DFT results

Q: What does LDA give for CsInTlBi (R3m)?
A: The V/N is 37.4 Å^3/atom.

Task: estimate the HSE06 result for Ba2FeH6 (Fm-3m).
Answer: calculated density 4.684 g cm⁻³, ⟨dNN⟩ 1.901 Å, unit-cell parameter a 7.815 Å and ⟨dNN⟩ (Ba site, 12-fold coordination) 2.780 Å